First-principles data

Q: What does PBE0-D3(BJ)//ωB97X-D3(BJ) give for the gas-phase ion-pair formation e⁻ + Ni(MeCp)(OH) → Ni(MeCp)⁺ + OH⁻ + e⁻ (remark: not checked against measurements; a ground state's spin is unsure)?
A: The thermodynamic threshold energy at 0 K is 9.06 eV.

Q: What does B2GP-PLYP-D3(BJ)//ωB97X-D3(BJ) give for the polar dissociation of an isolated RuCl(CO) molecule to Ru(CO)⁺ and Cl⁻ by electron impact (remark: not checked against measurements; a ground state's spin is unsure)?
A: The thermodynamic threshold energy at 0 K is 7.63 eV.

Task: estimate the B2GP-PLYP-D3(BJ)//ωB97X-D3(BJ) result for Br⁻ production by DEA to gas-phase HfOBr₂ with HfOBr as the neutral fragment (remark: not checked against measurements).
Answer: thermodynamic threshold energy at 0 K 1.11 eV

Task: estimate the B2GP-PLYP-D3(BJ)//ωB97X-D3(BJ) result for the gas-phase dissociative electron attachment e⁻ + Mo(cod) → Mo⁻ + cod (cod: 1,5-cyclooctadiene) (remark: not checked against measurements).
Answer: thermodynamic threshold energy at 0 K 1.46 eV

Task: estimate the B2GP-PLYP-D3(BJ)//ωB97X-D3(BJ) result for the gas-phase dissociative electron attachment e⁻ + Ru(C6H6)(chd) → Ru(C6H6)⁻ + chd (chd: 1,3-cyclohexadiene) (remark: not checked against measurements).
Answer: thermodynamic threshold energy at 0 K 3.54 eV

Task: estimate the B2GP-PLYP-D3(BJ)//ωB97X-D3(BJ) result for the gas-phase dissociative ionization e⁻ + C5Me5H → C10H15⁺ (SMILES [CH2]C1=C(C)C(C)C(C)=C1C) + H + 2 e⁻ (parent molecule: pentamethylcyclopentadiene) (remark: this method's mean absolute error is over its lab check's limit).
Answer: thermodynamic threshold energy at 0 K 10.18 eV

Task: estimate the CCSD(T)//ωB97X-D3(BJ) result for the gas-phase DEA reaction SF₃Br + e⁻ → SF₂Br⁻ + F (remark: not checked against measurements).
Answer: thermodynamic threshold energy at 0 K 0.07 eV

Task: estimate the CCSD(T)//ωB97X-D3(BJ) result for the gas-phase DEA reaction HfCl₃ + e⁻ → HfCl₂⁻ + Cl (remark: not checked against measurements).
Answer: thermodynamic threshold energy at 0 K 3.75 eV

Task: estimate the B2GP-PLYP-D3(BJ)//ωB97X-D3(BJ) result for electron-attachment-induced OH loss from gas-phase Nb(OH)₂ giving Nb(OH)⁻ (remark: not checked against measurements).
Answer: thermodynamic threshold energy at 0 K 5.00 eV

Task: estimate the B2GP-PLYP-D3(BJ)//ωB97X-D3(BJ) result for the gas-phase ion-pair formation e⁻ + BH(NEt2) → BH⁻ + NEt2⁺ (rearranged) + e⁻ (remark: not checked against measurements).
Answer: thermodynamic threshold energy at 0 K 9.62 eV

Task: estimate the CCSD(T)//ωB97X-D3(BJ) result for the process NF₂Br(g) + e⁻ → NF₂(g) + Br⁺(g) + 2e⁻ (remark: not checked against measurements).
Answer: thermodynamic threshold energy at 0 K 12.69 eV

Q: What does r2SCAN-D4//ωB97X-D3(BJ) give for the gas-phase ion-pair formation e⁻ + BH2F → BHF⁺ + H⁻ + e⁻ (remark: not checked against measurements)?
A: The thermodynamic threshold energy at 0 K is 11.71 eV.

Q: What does ωB97M-V//ωB97X-D3(BJ) give for the gas-phase dissociative electron attachment e⁻ + Mo(NtBu)Me → MoMe⁻ + NtBu (remark: not checked against measurements)?
A: The thermodynamic threshold energy at 0 K is 3.53 eV.

Q: What does PBE0-D3(BJ)//ωB97X-D3(BJ) give for the gas-phase dissociative ionization e⁻ + AlBr3(OMe2) → AlBr3⁺ + Me2O + 2 e⁻ (remark: not checked against measurements)?
A: The thermodynamic threshold energy at 0 K is 11.56 eV.

Q: What does PBE0-D3(BJ)//ωB97X-D3(BJ) give for the gas-phase dissociative electron attachment e⁻ + CHClBrI → CHClBr + I⁻ (remark: not checked against measurements)?
A: The thermodynamic threshold energy at 0 K is -1.14 eV.

Task: estimate the r2SCAN-D4//ωB97X-D3(BJ) result for the gas-phase dissociative electron attachment e⁻ + SnH3(OiPr) → SnH2(OiPr)⁻ + H (remark: not checked against measurements).
Answer: thermodynamic threshold energy at 0 K 0.85 eV